ordered Mg₀.₃₇₅Zn₀.₆₂₅Te [#6]
functional: PBEsol
electron band mass: 0.12 m_0